Computed values

rev-vdW-DF2 gives the transition state for diffusion of C into the Si/Ti-terminated C54-TiSi2(131) surface (axes a < b < c, 1.4 C atoms/nm², between its most stable site up to 2.15 Å deep and that 2.15 to 4.3 Å deep) a lower transverse-mode frequency of carbon in the rigid-lattice approximation of 315 cm^-1 and a ν⊥(C) (higher of two modes perpendicular to the path, fixed host) of 563 cm^-1.